When the neutral Na vacancy (VNa) in cubic NaCaIrH6 (space group #216) (pure-element reservoirs, 72-atom supercell) is calculated with DFT-r2SCAN, the formation enthalpy is 4.5 eV.
We ran DFT-PBEsol on the neutral Al vacancy (VAl) (site 1 of 3) in monoclinic Ga5Al3P2As6 (space group #6) (supercell of 32 atoms) (remark: doubtful: the moment doesn't fit the electron count, so bands are partly filled on this k-mesh) and found that its total spin moment per cell is 0.578 Bohr magnetons and its maximum local spin moment is 0.153 Bohr magnetons.
When the (001) surface of Cr6Rh5Pt (space group Immm) (16.7 Å film) is calculated with DFT-r2SCAN, the net magnetic moment μ is 1.4 μB per atom.
When the (11-20) surface plane of rhombohedral Ru2PtAg (space group #160) (d_slab = 8.1 Å) is calculated with DFT-HSE06, the E_vac − EF is 4.6 eV.
When the (010) surface plane of monoclinic CaYCuTe3 (space group #11) (d_slab = 4.2 Å) is calculated with HSE12s, the calculated band gap is 2.3 eV.
We ran DFT (LDA) on the (001) surface plane of orthorhombic ScCu2Si (space group #63) (d_slab = 12.6 Å) and found that its density of states within about 0.2 eV of the Fermi energy is 0.345 states/eV per atom.
We ran PET-OMat-S (machine-learned potential) on Mo-site Ca (CaMo) in γ-MoC (1-in-18 replacement) and found that its substitution energy E_sub is 4.3 eV.
When Mo-site Re (ReMo) (site 3 of 4) in monoclinic WMo4S8Se2 (space group #8) (1-in-12 replacement) is calculated with r2SCAN+rVV10 (remark: doubtful), the total spin moment per cell is 0.434 Bohr magnetons and the maximum local spin moment is 0.169 Bohr magnetons.
When Pu-site W (WPu) in cubic PuSb (space group #225) (dopant: W, 6.25%) is calculated with DFT-PBEsol, the density of states within about 0.4 eV of the Fermi energy is 3.427 states/eV per atom, the spin polarization P close to the Fermi level is 92.67 %, the total spin moment per cell is 77.86 Bohr magnetons and the maximum local spin moment is 4.952 Bohr magnetons.
When rhombohedral HfZr3Se8 (space group #166) is calculated with rev-vdW-DF2, the formation energy from the elements is -1.3 eV/atom.
When Cu-site Sn (SnCu) in wurtz-stannite Cu2ZnSiS4 (1-in-8 replacement) is calculated with DFT-r2SCAN, the calculated max. energy gap near EF is 1.119 eV and the calculated gap between the highest occupied and lowest unoccupied levels is 0.000 eV. Experimentally, undoped Cu2ZnSiS4 (orthorhombic, wurtzite-derived, Pmn21) has a band gap of 3.04 eV.
When tetragonal MnSi2 (space group #139) is calculated with DFT-HSE06 (remark: doubtful: it includes the strain energy of another functional's geometry), the formation energy from the elements is 0.1 eV/atom.
When monoclinic Pt2S2SeTe (space group #8) is calculated with vdW-DF2, the density of states within about 0.4 eV of the Fermi energy is 0.215 states/eV per atom.
When a sheet of Al2Se3 (space group P3m1) (1 layer) is calculated with HSE06+D3(BJ) (remark: doubtful), the EA is 4.9 eV.
When tetragonal Sr4IrAu (space group #123) is calculated with DFT-r2SCAN, the cell length a is 5.220 Å, the c lattice constant is 7.456 Å, the density ρ is 6.047 g cm⁻³, the mean nearest-neighbor separation is 3.168 Å and the minimum distance between any two atoms is 3.147 Å.
We ran HISS on Ni-site In (InNi) in CuAl2-type Ta2Ni (space group #140) (1-in-8 replacement) and found that its density of states within about 0.4 eV of the Fermi energy is 0.609 states/eV per atom.
We ran DFT-r2SCAN on a (11-20) film of PtNiO2 (about 7 Å thick (on the ordered crystal's own axes)) (remark: not the ground state) and found that its net magnetic moment μ is 0.2 μB per atom.
We ran DFT-PBEsol on monoclinic Ge3SiC4 (space group #8) and found that its mean atomic volume is 12 Å3/atom.
We ran BEEF-vdW on a sheet of monoclinic Sb2CrS6 (space group #12) (2 layers thick) and found that its net magnetic moment μ is 0.2 μB per atom.
We ran MS1 on the neutral Ga vacancy (VGa) in monoclinic GaAlBN3 (space group #4) (supercell of 36 atoms) and found that its total spin moment per cell is 3.001 Bohr magnetons and its maximum local spin moment is 0.526 Bohr magnetons.
We ran vdW-DF-cx on the neutral Sn vacancy (VSn) in rhombohedral SnGe6Si (space group #146) (supercell of 32 atoms) and found that its density of states within about 0.4 eV of the Fermi energy is 0.267 states/eV per atom.
We ran MACE-MPA-0 (machine-learned potential) on orthorhombic Mg2ZnCdS3Se (space group #38) and found that its vt (polycrystal) is 2.378 km s⁻¹ and its θD from elastic constants is 275.1 K.
We ran r2SCAN+rVV10 on the (110) surface plane of monoclinic Co3PtNi2 (space group #12) (d_slab = 9.7 Å) (remark: doubtful: it includes the strain energy of another functional's geometry) and found that its surface energy is 2.8 J m⁻².
When monoclinic Zn3BiI3 (space group #6) is calculated with DFT (LDA) (remark: doubtful: it includes the strain energy of another functional's geometry), the formation energy from the elements is -0.5 eV/atom.
When cubic NdCu2In (space group #225) is calculated with DFT-HSE06, the calculated band gap is 0.0 eV.
When a (010) film of Sr4RhAg (about 14 Å thick (on the ordered crystal's own axes)) is calculated with BEEF-vdW, the E_vac − EF is 2.8 eV.
We ran DFT-r2SCAN on tetragonal Mg3Cd3La8Ge2 (space group #139) and found that its density ρ is 5.826 g cm⁻³, its mean nearest-neighbor separation is 3.284 Å, its cell length a is 5.613 Å, its c lattice constant is 30.15 Å, its average nearest-neighbor distance around Mg (CN = 8) is 3.446 Å and its average nearest-neighbor distance around Cd (CN = 8) is 3.447 Å.
When triclinic SnSi3 (space group #1) is calculated with SCAN+rVV10, the calculated max. energy gap near EF is 0.534 eV and the calculated gap between the highest occupied and lowest unoccupied levels is 0.534 eV.
When tetragonal FeCoPtNi (space group #119) is calculated with DFT-HSE06, the maximum local spin moment is 3.409 Bohr magnetons.
When Zr4InC2S (space group P-6m2) is calculated with SevenNet-0 (machine-learned potential), the formation energy from the elements is -1.0 eV/atom.
When the (100) surface plane of orthorhombic BaNb2O6 (space group #55) (d_slab = 9.1 Å) is calculated with HSEsol, the ionization energy is 6.9 eV.
We ran DFT-r2SCAN on tetragonal WGe2 (space group #139) and found that its density of states within about 0.4 eV of the Fermi energy is 0.225 states/eV per atom.